crystal & space group & system & theory & remark & result \\
\hline
cubic tantalum & #229 & substitutional Hf dopant (Hf$_\text{Ta}$), site fraction 1/32 & DFT-r2SCAN & - & density of states within about 0.4 eV of the Fermi level 1.274 states/eV per atom \\
trigonal Ca$_{6}$RhPt & #163 & neutral vacancy on the Pt sublattice (V$_\text{Pt}$), 32-atom cell, chemical potentials of the pure elements & DFT-r2SCAN & - & defect formation energy 2.25 eV \\
orthorhombic La$_{2}$IrPd(010) & #38 & film 7.9 angstroms in thickness & PET-MAD-S 1.6 (machine-learned potential) & - & surface energy 1.06 J/m2 \\
Zn2Sn2P3Sb & C2 & Si substituting for Sb, 1 in 4 & SOGGA11 & doubtful: it includes the strain energy of another functional's geometry & substitution energy 0.63 eV \\
Sc4WRu5 & P4/mmm & - & DFT-PBEsol & - & volume 15.6 Å³/atom \\
monoclinic Hf$_{3}$Ti$_{2}$NbO$_{10}$ & #8 & neutral vacancy on the Hf sublattice (V$_\text{Hf}$) (site 1 of 3), 48-atom cell, chemical potentials of the pure elements & DFT-PBEsol & - & defect formation energy 1.98 eV \\
tetragonal Hf$_{2}$MoRu & #123 & - & DFT-PBEsol & - & bulk modulus 194 GPa \\
Y2MnIr4Si3 & P-4m2 & neutral Ir vacancy (site 1 of 3), 30-atom cell & DFT-r2SCAN & not the ground state & mean outward shift of the defect site's first shell of neighbours -0.082 Å; largest shift of a host atom 0.098 Å \\
hexagonal TiZr$_{8}$ & #191 & - & DFT-PBEsol & - & energy of formation 0.02 eV/atom \\
GaSnBi & I4mm & - & HISS+SOC & - & theoretical band gap 0.00 eV \\
monoclinic PbSnSSe & #8 & - & MS2 & - & theoretical widest gap near the Fermi level 0.799 eV; theoretical gap between filled and empty levels 0.799 eV \\
tetragonal Ti$_{2}$PdIn & #123 & neutral C at an interstitial site (C$_\text{i}$), 32-atom cell, chemical potentials of the pure elements & r2SCAN+SOC & - & defect formation energy -1.11 eV \\
Ag4Cu3 & C2/m & - & r2SCAN+D4 & - & energy of formation 0.09 eV/atom \\
PtCu2Ag3 & Cm & - & EAM (force field) & doubtful: it relaxed to a cell whose proportions differ from the given one's by over 8% & transverse speed of sound in a polycrystal 1.794 km/s; elastic Debye temperature 244.8 K \\
hexagonal VAu$_{3}$(10$\bar{1}$0) & #194 & film 9.9 angstroms in thickness & DFT-r2SCAN & not the ground state & density of states within about 0.2 eV of the Fermi level 0.906 states/eV per atom; spin polarisation near the Fermi level 58.24 %; largest spin moment on one atom 2.512 μB \\
Co3Ga4 & R-3m & - & PET-OMat-S (machine-learned potential) & - & energy of formation -0.26 eV/atom \\